DFT results

## Hg2Zn2SeTe3 (space group P-4m2)
Stillinger-Weber (force field) results
shear modulus (Hill average): 17.94 GPa
Young's modulus (Hill average): 48.10 GPa
elastic constant C11: 67.54 GPa
elastic constant C12: 35.29 GPa
elastic constant C13: 43.96 GPa
elastic constant C33: 74.53 GPa

## calcite (calcium carbonate), under 7.5 GPa
DFT-PBEsol results
shear modulus (Hill average): 34.20 GPa
Young's modulus (Hill average): 93.30 GPa
elastic constant C11: 206.1 GPa
elastic constant C12: 103.3 GPa
elastic constant C13: 95.27 GPa
expt.: CaCO3 (calcite, R-3c) at ambient pressure: shear modulus = 32 GPa (isotropic polycrystal average), Young's modulus = 84.3 GPa, C11 = 144 GPa, C12 = 57.1 GPa (single crystal, 298 K), C13 = 53.4 GPa (single crystal, 298 K)

## lithium zinc phosphide (space group F-43m, No. 216)
DFT-PBEsol results
shear modulus (Hill average): 55.02 GPa
Young's modulus (Hill average): 130.9 GPa
elastic constant C11: 135.3 GPa
elastic constant C12: 37.79 GPa
elastic constant C44: 59.64 GPa

## Pt₃Zn₅ (space group Cmmm, No. 65)
MACE-MPA-0 (machine-learned potential) results
shear modulus (Hill average): 37.98 GPa
Young's modulus (Hill average): 104.5 GPa
Poisson's ratio (Hill average): 0.376
longitudinal speed of sound in a polycrystal: 3.830 km/s
transverse speed of sound in a polycrystal: 1.709 km/s
elastic Debye temperature: 235.1 K

## MgHfZn (space group P4/nmm, No. 129)
MACE-MPA-0 (machine-learned potential) results
remark: doubtful: it relaxed to a cell whose proportions differ from the given one's by over 8%
shear modulus (Hill average): 35.71 GPa
Young's modulus (Hill average): 91.32 GPa
elastic constant C11: 118.0 GPa
elastic constant C12: 34.96 GPa
elastic constant C13: 57.93 GPa
elastic constant C33: 83.10 GPa

## calcia
DFT (LDA) results
shear modulus (Hill average): 87.05 GPa
Young's modulus (Hill average): 213.3 GPa
elastic constant C11: 261.6 GPa
elastic constant C12: 63.24 GPa
elastic constant C44: 79.78 GPa
expt.: shear modulus = 81.2 GPa (lime, 298 K), Young's modulus = 181 GPa (polycrystal, 273 K), C11 = 221.89 GPa (rock salt, 298 K, sound velocities), C12 = 60 GPa, C44 = 81 GPa (NaCl type, single crystal, 298 K)

## silver indium ditelluride (space group P-4m2, No. 115)
DFT-r2SCAN results
shear modulus (Hill average): 14.17 GPa
Young's modulus (Hill average): 38.23 GPa
elastic constant C11: 66.30 GPa
elastic constant C12: 24.46 GPa
elastic constant C13: 36.16 GPa

## La₃As₂P (space group P-3m1, No. 164)
MACE-MPA-0 (machine-learned potential) results
shear modulus (Hill average): 43.58 GPa
Young's modulus (Hill average): 106.5 GPa
elastic constant C11: 119.1 GPa
elastic constant C12: 31.94 GPa
elastic constant C13: 40.89 GPa
elastic constant C33: 108.6 GPa

## Nb₆CN₅ (space group P-6m2, No. 187)
PET-OMat-S (machine-learned potential) results
shear modulus (Hill average): 197.0 GPa
Young's modulus (Hill average): 486.2 GPa
elastic constant C11: 548.0 GPa
elastic constant C12: 173.4 GPa
elastic constant C13: 147.4 GPa
elastic constant C33: 726.1 GPa

## magnesium indium selenide (space group P-42m, No. 111)
DFT-PBEsol results
shear modulus (Hill average): 16.19 GPa
Young's modulus (Hill average): 41.68 GPa
elastic constant C11: 48.57 GPa
elastic constant C12: 32.40 GPa
elastic constant C13: 24.29 GPa

## Pb₄SSe₂Te (space group P2/m, No. 10)
SevenNet-0 (machine-learned potential) results
shear modulus (Hill average): 18.55 GPa
Young's modulus (Hill average): 48.47 GPa
Poisson's ratio (Hill average): 0.306
longitudinal speed of sound in a polycrystal: 2.927 km/s
transverse speed of sound in a polycrystal: 1.547 km/s
elastic Debye temperature: 164.5 K

## Ti₃TaIn₂C₂ (space group P3m1, No. 156)
PET-MAD-S 1.6 (machine-learned potential) results
shear modulus (Hill average): 86.43 GPa
Young's modulus (Hill average): 210.5 GPa
elastic constant C11: 247.3 GPa
elastic constant C12: 75.23 GPa
elastic constant C13: 59.42 GPa
elastic constant C33: 237.7 GPa